Calculations on the ordered Zn0.5Hg0.5S0.5Se0.5(11-20) surface [R3m, no. 160] (d_slab = 6.1 Å) with PBE0@PBE yield a VBM depth below vacuum of 6.67 eV.

Calculations on the (100) surface of SrCu2O3 [Pmmn] (6.0 Å film) with GGA-PBEsol (remark: doubtful: it includes the strain energy of another functional's geometry) yield a surface energy γ of 1.12 J m⁻².

With GGA-PBEsol, we obtain for a sheet of 1T-PtSe2 [P-3m1] (1 layer) a VBM depth below vacuum of 5.68 eV.

Calculations on a sheet of LiGaCl4 [C2/m] (3 layers) with HSE06@PBE yield a calculated energy band gap of 4.59 eV.

Calculations on the (100) surface of Co2PtAl [I4/mmm] (5.5 Å film) with GGA-PBEsol yield a net magnetization of 0.73 μB/atom.

Calculations on CoCu4 [C2/m, no. 12] with MACE-MPA-0 (machine-learned potential) yield a VRH shear modulus G of 55.40 GPa, an isotropic Young's modulus in the Voigt–Reuss–Hill (VRH) scheme of 146.9 GPa and a ν (Hill average) of 0.325.

Calculations on the rock-salt ZrN(0 0 1) surface (d_slab = 4.6 Å) with WC yield an average DOS within approximately ±0.2 eV of the Fermi level of 0.468 states/eV per atom.

Calculations on ordered ZnIn0.5Al1.5O4 [Cm, no. 8] with r²SCAN yield a CBM effective mass of 0.31 m_0.

Calculations on low-cristobalite AlPO4 [C2221] with TPSS (remark: doubtful: it includes the strain energy of another functional's geometry) yield a formation energy per atom of -2.69 eV per atom. In the lab, AlPO4 (berlinite, P3121) shows a formation enthalpy of -1733.4 kJ/mol (298.15 K).

With DFT-LDA, we obtain for an In-for-Ti substitution (In_Ti) in a sheet of TiS2 (substituted fraction x = 1/12) a length of lattice vector a of 3.342 Å, a thickness d from the bottommost to the topmost atom of 2.963 Å, a doped-site bond distance d_avg, averaged over the 6 nearest neighbours of 2.567 Å and an areal strain based on area per atom of 1.597 %.

Calculations on a neutral missing Si atom (v_Si) (site 3 of 3) in GeSi3C3Sn [P3m1, no. 156] (32-atom simulation cell) with GGA-PBEsol yield an average DOS within approximately ±0.4 eV of the Fermi level of 0.170 states/eV per atom.

Calculations on Fe3Co2Ni7 [P2/m, no. 10] with MEAM (force field) yield a Debye characteristic temperature from elastic data of 486.1 K.